Computed values

h-BN, vacancy–silicon defect pair (V(B)–Si(B)), at the measured lattice, charge -1, spin 1/2, about C1 symmetry, nucleus: N with 2 B at 1.42 to 1.58 Å and 1 Si at 1.64 Å, part of the defect, 2.81 Å from the atom with the most spin by r2SCAN on HSE06 geometries (remark: in a test radical the isotropic part was over 25% off the all-electron value) => isotropic hyperfine parameter A_iso of ¹⁴N -0.39 MHz, ¹⁴N dipolar HFCC A_dip (A∥ = A_iso + 2A_dip) 0.49 MHz
wurtzite AlN (space group P63mc), silver dopant on an aluminum site (Ag(Al)), charge +1, spin 3/2, about C3v symmetry, nucleus: N with 4 Al at 1.88 to 1.89 Å, 4.78 Å from the atom with the most spin, mean of 3 alike by r2SCAN on HSE06 geometries (remark: in a test radical the isotropic part was over 25% off the all-electron value) => isotropic hyperfine parameter A_iso of ¹⁴N 0.96 MHz, ¹⁴N dipolar HFCC A_dip (A∥ = A_iso + 2A_dip) 0.58 MHz
monoclinic HfO2 (space group P21/c), Ca on Hf's site next to N on O's site, charge -2, spin 1/2, on the O site with 4 Hf at a mean 2.20 Å, about C1 symmetry, nucleus: N with 3 Hf at 2.14 to 2.19 Å and 1 Ca at 2.48 Å, part of the defect and with the most spin by r2SCAN on HSE06 geometries (remark: in a test radical the isotropic part was over 25% off the all-electron value) => isotropic hyperfine parameter A_iso of ¹⁴N 42.1 MHz, ¹⁴N dipolar HFCC A_dip (A∥ = A_iso + 2A_dip) 37.0 MHz
wurtzite GaN (space group P63mc), Mn on Ga's site next to a vacancy of N, charge +3, spin 2, about Cs symmetry, nucleus: N with 1 Mn at 1.88 Å and 3 Ga at 1.93 to 1.99 Å, 1.88 Å from the atom with the most spin, mean of 2 alike by PBEsol on HSE06 geometries => isotropic hyperfine parameter A_iso of ¹⁴N 0.58 MHz, ¹⁴N dipolar HFCC A_dip (A∥ = A_iso + 2A_dip) -1.13 MHz, quadrupolar coupling constant C_Q for nitrogen-14 -1.09 MHz, net spin within the atom's Voronoi cell 0.068 electrons
beta-Si3N4 (space group P63/m), Ag on Si's site, charge -2, spin 1/2, about Cs symmetry, nucleus: N with 2 Si at 1.66 to 1.67 Å and 1 Ag at 2.04 Å, 2.04 Å from the atom with the most spin by PBEsol on HSE06 geometries => isotropic hyperfine parameter A_iso of ¹⁴N 34.4 MHz, ¹⁴N dipolar HFCC A_dip (A∥ = A_iso + 2A_dip) 13.3 MHz, quadrupolar coupling constant C_Q for nitrogen-14 -2.75 MHz, net spin within the atom's Voronoi cell 0.269 electrons
sinoite (Si2N2O), phosphorus–phosphorus defect pair (P(Si)–P(Si)), charge +1, spin 1/2, about C1 symmetry, nucleus: N with 1 P at 1.66 Å and 2 Si at 1.74 to 1.75 Å, 1.66 Å from the atom with the most spin by DFT-HSE06 (remark: this charge is never the stable one) => isotropic hyperfine parameter A_iso of ¹⁴N 31.2 MHz, ¹⁴N dipolar HFCC A_dip (A∥ = A_iso + 2A_dip) 5.97 MHz, quadrupolar coupling constant C_Q for nitrogen-14 -2.80 MHz, nuclear quadrupole coupling asymmetry η 0.63, net spin within the atom's Voronoi cell 0.112 electrons, s-orbital spin population in the atom's PAW sphere 0.011 electrons